DFT results

formula; system; method; remark; result
SiO₂(101) (α-cristobalite, single SiOH: 4.9 nm⁻²); "surface O atom (bonded to Si; accepting an H bond from N, accepting an H bond from O; 0.4 Å below the adsorbate-free surface's top heavy atom) beside reacted Sn(iPr)(NMe2)3 (turned into C9H27N3Sn (with H2 from the slab, on O)), at a coverage of 0.61/nm²"; HSE06 ΔSCF on r²SCAN+rVV10 geometries; "its lab check passed, but had no case like this; other products may be lower"; "core-level O 1s binding energy (from the vacuum level of the adsorbate-free surface, calibrated to one measured line) 535.18 eV; core-level O 1s binding-energy shift (relative to the substrate's own line) -2.77 eV"
clean NiAl(110) surface; "O atom (in CO; bonded to C) of reacted Cr(CO)6 (split into C5CrO5 (on Al and Ni) and CO (on Ni)), at a coverage of 1.08/nm²"; r²SCAN ΔSCF on r²SCAN+rVV10 geometries; "its lab check passed, but had no case like this; other products may be lower"; core-level O 1s binding energy (from the Fermi level, calibrated to one measured line) 532.33 eV
bare α-Al2O3(0001); "surface O atom (bonded to 2 Al, and to Si of the adsorbate; 0.2 Å above the adsorbate-free surface's top heavy atom) beside reacted SiCl4 (split into Cl3Si (on Al and O) and Cl (on Al)), coverage 0.73 per nm²"; r²SCAN ΔSCF on r²SCAN+rVV10 geometries; "its lab check passed, but had no case like this; other products may be lower"; "core-level O 1s binding energy (from the vacuum level of the adsorbate-free surface, calibrated to one measured line) 537.49 eV; core-level O 1s binding-energy shift (relative to the substrate's own line) 2.16 eV; initial-state part of the O 1s shift (relative to the substrate's own line) 2.01 eV; final-state (screening) part of the O 1s shift (relative to the substrate's own line) 0.15 eV"
hydroxylated monoclinic HfO2(-111), with 2.3 terminal OH, 2.3 bridging OH and 2.3 H2O per nm²; "surface O atom (bonded to 4 Hf; 3.0 Å below the surface's top heavy atom; one of 6 alike)"; PBEsol ΔSCF on r²SCAN+rVV10 geometries; its lab check passed, but had no case like this; "core-level O 1s binding energy (from the vacuum level, calibrated to one measured line) 535.23 eV; core-level O 1s binding-energy shift (relative to the substrate's own line) 0.35 eV"
Si(100)-(2×1):H with H–Si–Si–H dimers; O atom (bonded to 2 Si of the surface) of reacted RuO4 (split into O2Ru (on Si) and 2 × O (on Si)), at a coverage of 0.85/nm²; PBEsol ΔSCF on r²SCAN+rVV10 geometries; "its lab check passed, but had no case like this; other products may be lower"; core-level O 1s binding energy (from the vacuum level of the adsorbate-free surface, calibrated to one measured line) 535.86 eV
(OH + H)/AlN(101̄0) (one Al-OH bond per top Al, one N-H bond per top N); "surface O atom (bonded to 2 H and Al; donating an H bond to Cl, donating an H bond to O; 0.1 Å above the adsorbate-free surface's top heavy atom) beside reacted SiCl4 (split into Cl3Si (on O) and Cl (with no bond to the surface)), at a coverage of 1.08/nm²"; r²SCAN ΔSCF on r²SCAN+rVV10 geometries; "its lab check passed, but had no case like this; the surface is metastable, as it has a lower form; other products may be lower"; core-level O 1s binding energy (from the vacuum level of the adsorbate-free surface, calibrated to one measured line) 538.40 eV
adsorbate-free Ru(0001); O atom (bonded to C, and to 2 Ru of the surface) of intact adsorbed butanal, at a coverage of 0.99/nm²; r²SCAN ΔSCF on r²SCAN+rVV10 geometries; its lab check passed, but had no case like this; core-level O 1s binding energy (from the Fermi level, calibrated to one measured line) 530.87 eV
am-InGaZnO₄ with a surface OH concentration of 6.9 per nm²; "surface O atom (bonded to H, and to C of the adsorbate; donating an H bond to O; 1.2 Å above the adsorbate-free surface's top heavy atom) beside reacted CO2 (turned into CHO3 (with OH from the slab, on In and Zn)), at a coverage of 0.86/nm²"; r²SCAN ΔSCF on r²SCAN+rVV10 geometries; "its lab check passed, but had no case like this; one small patch, and a learned potential made the glass; the surface is metastable, as it has a lower form; other products may be lower"; "core-level O 1s binding energy (from the vacuum level of the adsorbate-free surface, calibrated to one measured line) 538.15 eV; core-level O 1s binding-energy shift (relative to the substrate's own line) 3.60 eV; initial-state part of the O 1s shift (relative to the substrate's own line) 1.69 eV; final-state (screening) part of the O 1s shift (relative to the substrate's own line) 1.91 eV"
W(110)–monoclinic HfO₂(010)–W(110) junction with O added at an areal density of 5.6 nm⁻²; "O atom (bonded to 2 Hf at 2.00 to 2.06 Å and 1 W at 2.01 Å; 1.9 Å into the monoclinic HfO2(010) from the electrode's outer plane) in a stack"; LAK ΔSCF on r²SCAN geometries; "atoms' shifts narrowly missed their lab check; one small model of the interface; the oxide's binding energies are probably too high"; core-level O 1s binding energy (from the Fermi level, calibrated to one measured line) 530.29 eV
adsorbate-free Ir(111); "O atom (in H2O; bonded to 2 H, and to Ir of the surface; donating an H bond to O) of reacted H2O2 (split into H2O (on Ir) and O (on Ir)), at a coverage of 0.98/nm²"; PBEsol ΔSCF on r²SCAN+rVV10 geometries; other products may be lower; core-level O 1s binding energy (from the Fermi level, calibrated to one measured line) 533.14 eV
gaseous butanol (BuOH); O atom (bonded to H and C), molecule in isolation; r²SCAN ΔSCF on r²SCAN+rVV10 geometries; -; "core-level O 1s binding energy (from the vacuum level, calibrated to one measured line) 538.64 eV; core-level O 1s binding-energy shift (relative to O bonded to 2 H in gaseous H2O) -1.26 eV; initial-state part of the O 1s shift (relative to O bonded to 2 H in gaseous H2O) -0.18 eV; final-state (screening) part of the O 1s shift (relative to O bonded to 2 H in gaseous H2O) -1.08 eV"
bare monoclinic-phase ZrO₂ (1̄11) substrate; "surface O atom (bonded to 3 Zr, and to W of the adsorbate; 0.5 Å below the adsorbate-free surface's top heavy atom) beside reacted WF6 (split into F5W (on O and Zr) and F (on Zr)), at a coverage of 0.75/nm²"; HSE06 ΔSCF on r²SCAN+rVV10 geometries; "its lab check passed, but had no case like this; other products may be lower"; "core-level O 1s binding energy (from the vacuum level of the adsorbate-free surface, calibrated to one measured line) 535.84 eV; core-level O 1s binding-energy shift (relative to the substrate's own line) 0.66 eV"